First-principles data

| compound | system | theory | remark | net charge on Zn from ground-state IAO population analysis [e] |
|---|---|---|---|---|
| a-Al2O3/a-InGaZn4O7 stack | Zn atom (bonded to 3 O at 2.00 to 2.05 Å and 1 Zn at 2.78 Å; 1.7 Å from the defect's centre; 1.4 Å into the amorphous InGaZn4O7 from the interface) at an O vacancy (charge 0; 2.2 Å into the amorphous InGaZn4O7 from the interface) in a stack | HSE | one small model of the interface | 1.12 |